Calculated properties

compound & space group & system & lab value & theory & remark & result \\
\hline
aluminium & Fm$\bar{3}$m, no. 225 & (111) cleavage through a layer of interstitial C, Γ_C = 3.63 nm⁻² (1 per 4 primitive 2D cells), cell charge q = 0, cut between atomic planes spaced by 2.30 Å, post-cleavage state with C on the geometry-optimized surface & - & r²SCAN & - & work function (of the face with C) 3.82 eV \\
moly disilicide (001) & I4/mmm, no. 139 & outer planes as cut: Mo/Si/Si/Mo at depths of 0.0/1.3/2.6/3.9 Å, axes: 3.2 × 3.2 × 7.9 Å & MoSi2 (I4/mmm): work function = 4.73 eV & optB88-vdW//rev-vdW-DF2 & not checked against measurements & work function 4.19 eV \\
W(110), with half a layer of O in threefold hollows (2×1) & - & - & - & RPBE & - & work function 5.00 eV \\
AlPd (210) & P2$_{1}$3, no. 198 & outer planes as cut: Al/Pd/AlPd/AlPd at depths of 0.0/0.1/0.3/1.8 Å & - & r²SCAN+rVV10//rev-vdW-DF2 & not checked against measurements & work function 4.30 eV \\